Simulation summary

With HSE06+D3, we obtain for CFN in Imm2 (pressurized to 1 GPa) a calculated minimum vertical band gap of 7.757 eV and a harmonic average of the effective mass of holes over crystal directions of 3.342 m0.

Calculations on Sn2Pt4MgSr in R-3m (uniaxial [0001] strain of +0.5%) with DFT-PBEsol yield an atomic volume of 19.8 Å³/atom.

With DFT-PBEsol, we obtain for WNb2Si3C6 in P3m1 (under +4.5% shear between [11-20] and [0001]) a density of states within about 0.4 eV of the Fermi energy of 0.384 states/eV per atom, an energy relative to the unstrained structure of 3.630 meV atom⁻¹ and a shear stress of 2.073 GPa.

Calculations on Sn2LiCl5 in P1 (+2% equibiaxial strain in (001)) with HSE12 yield a calculated electronic band gap of 3.50 eV.